Computed values

According to transition-state theory on PBEsol with r2SCAN+rVV10's prefactor, the W monomer on a monolayer of Zn strained pseudomorphically to Cu(100) (remark: not checked against measurements; a lower route may have been missed; the adatom is metastable, as it's lower once it enters or rearranges the surface; functionals disagree on its spin; the added element's arrangement is assumed; the prefactor is assumed, and may be tenfold off; only a scale, as the barrier is under 3 kT) has a rate per path of exchange with a surface atom (250 °C) of 1.1e+11 s⁻¹ and a rate per path of exchange with a surface atom (400 °C) of 2.2e+11 s⁻¹.